DFT results

GeC (Cm) (on the lattice of SiC) was studied in r2SCAN (remark: doubtful), where its N(E) within ~0.2 eV of EF equals 0.151 states/eV per atom.

hexagonal ordered W0.25Mo0.75N (P-6m2) (uniaxially strained by -1.5% along [0001]) was studied in PBE, where its N(E) within ~0.2 eV of EF equals 0.364 states/eV per atom.

Within LDA, tetragonal Cu3O4Zn (I4mm) (with the lattice vectors of ZnSn3O4) is found to have a N(E) within ~0.2 eV of EF of 0.373 states/eV per atom.

Within PBE, tetragonal AuLa2Zn (P4/mmm) (ε_biax = +2.4% in the (001) plane, all other strains zero) is found to have a N(E) within ~0.2 eV of EF of 0.982 states/eV per atom and an average in-plane normal stress (+ tensile, − compressive) of 2.717 GPa.